First-principles data

## Ba2Si in Pnma, electrons
HSE06+SOC results
highest power factor over relaxation time (600 K): 9.8 ×10¹⁰ W/(m K² s)
highest power factor over relaxation time (900 K): 21 ×10¹⁰ W/(m K² s)

## RbBe2P3O10 in C2/c, Ba on Rb's site, in the growth that favours it most
r2SCAN with HSE06 band edges results
formation energy with Fermi level at valence band top (charge +1): -3.42 eV
formation energy with Fermi level at valence band top (charge 0): 3.03 eV
formation energy with Fermi level at valence band top (charge -1): 7.62 eV

## Ti2Rh5Pt in Pbam
r²SCAN results
field gradient Vzz (Pt): -7.21 ×10²¹ V/m²
field gradient's asymmetry (Pt): 0.27

## FeNi6Rh2 in C2/m
r2SCAN+SOC results
orbital moments (spins along [0.72 0 1], Fe): 0.058 μB
orbital moments (spins along [0.72 0 1], Rh): 0.052 μB
orbital moments (spins along b, Fe): 0.054 μB
orbital moments (spins along b, Rh): 0.049 μB

## CaAl2SiN4 in Pmn2_1
r²SCAN results
remark: signs depend on the cell's orientation
Pockels coefficient (r23): 0.38 pm/V
Pockels coefficient (r42): 0.30 pm/V
Pockels coefficient (r33): -0.13 pm/V
Pockels coefficient (r51): -0.08 pm/V
Pockels coefficient (r13): -0.07 pm/V

## BAs (110) [F-43m] on top of CuRhO2 (10-14) [R-3m]
r2SCAN+rVV10 results
work of separation: 1.92 J/m²
interface dipole: -0.83 eV

## amorphous Ti57Cu33B10
r²SCAN results
remark: a learned potential made the glass; the density missed its lab check
mean coordination by solid-angle shells: 12.073
mean bond length by solid-angle shells: 2.708 Å

## HfIrZn11 in C2/m, 193Ir Mössbauer spectrum
r²SCAN results
quadrupole splitting (Ir): 0.75 mm/s
field gradient Vzz (Ir): 4.22 ×10²¹ V/m²
field gradient's asymmetry (Ir): 0.99